First-principles data

2H-tin disulfide (P-3m1), 2D sheet, 5L; PBE+D3(BJ); cleavage energy: 0.34 J/m2
InGaSeTe (P3m1), sheet, 2 layers; SevenNet-0+D3(BJ) (machine-learned potential); cleavage energy: 0.36 J/m2
tetragonal PbSnO2 (I-4m2), 2D sheet, 1-layer; rVV10; cleavage energy: 0.50 J/m2
trigonal HfSSe (P3m1), 2D sheet, 1-layer; LDA; cleavage energy: 0.21 J/m2
rhombohedral graphite (carbon), 2D sheet, 1-layer; rev-vdW-DF2; cleavage energy: 0.36 J/m2
monoclinic HfSn2Se6 (C2/m), 2D sheet, 1-layer; MACE-MPA-0+D3(BJ) (machine-learned potential); cleavage energy: 0.37 J/m2
trigonal zirconium ditelluride (P-3m1), 2D sheet, 3L; LDA; cleavage energy: 0.32 J/m2
rhombohedral Zn2PBr (R3m), 2D sheet, 1-layer; PET-OMAD-S+D3(BJ) (machine-learned potential); cleavage energy: 0.44 J/m2